DFT results

Calculations on Na2TlPO4 (I-42m) with optPBE-vdW yield a harmonic average of the effective mass of holes over crystal directions of 0.940 m_e.

With PBEsol0, we obtain for Li2MgGe (F-43m) a calculated Eg^dir of 2.726 eV.

With rev-vdW-DF2, we obtain for PbHgSe2 (Amm2) (under an applied pressure of 1 GPa) a cell volume per atom of 25.8 Å^3/atom.

Calculations on C4H5BrClN3 (P-1) (ε_biax = +4.5% in the (001) plane, all other strains zero) with PET-OMAD-S+D3(BJ) (machine-learned potential) yield a strain-induced change in total energy of 4.853 meV/atom and an average in-plane stress (tensile positive) of 1.289 GPa.

With AM05, we obtain for Ru6PtNi2 (P-3m1) (keeping the Fe6PtNi2 lattice) a D(E) averaged from about 0.2 eV below to about 0.2 eV above EF of 1.124 states/eV per atom.

Calculations on ZnNbVO6 (Cm) (uniaxial strain ∥ [100]: -2%) with DFT-PBEsol (remark: doubtful) yield an effective mass of electrons of 2.41 m_e.

Calculations on Co7Pd (P-6m2) (+1% biaxial strain in the (10-10) plane) with DFT-PBEsol yield a D(E) averaged from about 0.2 eV below to about 0.2 eV above EF of 0.859 states/eV per atom, a spin polarization near EF of -63.25 %, a highest spin magnetic moment among all atomic sites of 1.722 Bohr magnetons, a strain-induced change in total energy of 2.744 meV/atom and an average in-plane stress (tensile positive) of 4.064 GPa.

Calculations on VNiSi (P63/mmc) with DFT (r2SCAN) yield a D(E) averaged from about 0.2 eV below to about 0.2 eV above EF of 0.867 states/eV per atom, a VRH shear modulus G of 88.33 GPa, a VRH Young's modulus of 233.6 GPa, a relative energy E_rel (reference: Pnma structure) of 100.8 meV/atom, a Poisson's ratio (Hill) of 0.323 and a polycrystalline P-wave velocity of 7.226 km/s.

Calculations on Hg2ZnSeTe2 (P3m1) with AM05 yield a reflectivity at 589 nm of 37.40 %, a refractive index n (λ = 589 nm) of 3.375, an extinction coefficient k at 589 nm of 1.557, a refractive index n (λ = 193 nm) of 1.542 and an extinction coefficient k at 193 nm of 2.070.

Calculations on PbMgSe2 (Cm) with GAM (remark: doubtful: it includes the strain energy of another functional's geometry) yield an energy per atom referenced to the C2/m atomic arrangement of -11.34 meV/atom.

Calculations on ScLaSe3 (P21/m) with SevenNet-l3i5 (machine-learned potential) yield a VRH shear modulus G of 20.20 GPa, a VRH Young's modulus of 52.34 GPa, a Poisson's ratio (Hill) of 0.296, a polycrystalline P-wave velocity of 3.707 km/s, a shear sound speed (polycrystalline) of 1.996 km/s and a Debye temperature ΘD from the average sound velocity of 219.6 K.

Calculations on Ga2Al2PAs3 (P3m1) (+2% uniaxial strain along [0001]) with PBEsol+D3(BJ) yield a cell volume per atom of 22.0 Å^3/atom.

Calculations on FeBiO4 (I41/a) (under an applied pressure of 6 GPa) with DFT (r2SCAN) yield a D(E) averaged from about 0.4 eV below to about 0.4 eV above EF of 0.216 states/eV per atom, a spin polarization near EF of 41.33 % and a highest spin magnetic moment among all atomic sites of 2.749 Bohr magnetons.

With r2SCAN+D3(BJ), we obtain for Hf4SnS9Te (P3m1) (remark: doubtful: it includes the strain energy of another functional's geometry) a formation energy of -1.53 eV per atom.

With MS1, we obtain for YUO4 (I41/amd) (remark: doubtful) a D(E) averaged from about 0.4 eV below to about 0.4 eV above EF of 0.626 states/eV per atom and a spin polarization near EF of 90.10 %.

With SCAN+rVV10, we obtain for C10H16N2O3Se4 (C2/c) a formation energy of -0.14 eV per atom.

Calculations on V4AgAuS8 (Cm) (under an applied pressure of 1.5 GPa) with rSCAN yield a D(E) averaged from about 0.4 eV below to about 0.4 eV above EF of 0.571 states/eV per atom.

Calculations on cristobalite-type GeO2 (P41212) (uniaxial strain ∥ [110]: -2.4%) with PBEsol+D3(BJ) yield an effective mass of electrons of 0.41 m_e.

With hybrid DFT (HSE06), we obtain for Y4AuAsSe2 (P2/m) a D(E) averaged from about 0.2 eV below to about 0.2 eV above EF of 0.385 states/eV per atom.

Calculations on Ca2PbCl6 (P-31c) with HSE06+D3 yield a ρ of 3.103 g/cm^3, a mean nearest-neighbor separation of 2.771 angstrom, an a-axis length of 7.259 angstrom and a lattice constant c of 11.73 angstrom.

Calculations on CaCu4In2Sn (R-3m) with PET-OMat-S (machine-learned potential) yield an incompressibility of 54 GPa.

Calculations on Zr5GaGe2 (I4/mcm) with PET-OMat-S (machine-learned potential) (remark: without LO-TO splitting) yield a highest phonon wavenumber at q = 0 (without LO–TO splitting) of 256 cm-1.

With DFT-PBEsol, we obtain for VS (P63mc) (spin-parallel state) an a-axis length of 3.733 angstrom, a lattice constant c of 6.200 angstrom, a ρ of 3.684 g/cm^3 and a mean nearest-neighbor separation of 2.294 angstrom. Experimentally, VS (hexagonal, P63/mmc) has a density of 4.89 g/cm³ (theoretical density).

With HSE06@PBE, we obtain for an ultrathin sheet of Sb2S3 (keeping the Sb2Se3 lattice) a VBM depth below vacuum of 5.92 eV.

Calculations on Pb5Si4C3 (Pm) (under an applied pressure of 2 GPa) with PET-OMat-S (machine-learned potential) yield a cell volume per atom of 23.0 Å^3/atom.

With DFT (r2SCAN), we obtain for ZrFeRhIn (F-43m) a formation energy of -0.37 eV per atom.

Calculations on CaFe2C2 (I4/mmm) (under an applied pressure of 6 GPa) with PBEsol+DMFT yield a long-time d-shell moment in the paramagnet (maximum over sites) of 0.164 Bohr magnetons, an instantaneous d-shell moment (maximum over sites) of 1.675 Bohr magnetons and a m*/m_band of 1.265.

Calculations on Pd4Ni (I4/mmm) with DFT (r2SCAN) yield a D(E) averaged from about 0.2 eV below to about 0.2 eV above EF of 0.996 states/eV per atom, a spin polarization near EF of -53.74 % and a highest spin magnetic moment among all atomic sites of 1.097 Bohr magnetons.

With hybrid DFT (HSE06), we obtain for Na2MnSiSe4 (P-4) a calculated band gap Eg of 2.90 eV.

With r2SCAN+rVV10, we obtain for WRhNi2 (P4/mmm) (keeping the TaRhNi2 lattice) a calculated band gap Eg of 0.00 eV.

With DFT-PBEsol, we obtain for PtCu6 (R-3) a calculated band gap Eg of 0.00 eV.

With hybrid DFT (HSE06), we obtain for YGa3B4O12 (R32) (at 16 GPa) a calculated band gap Eg of 7.20 eV.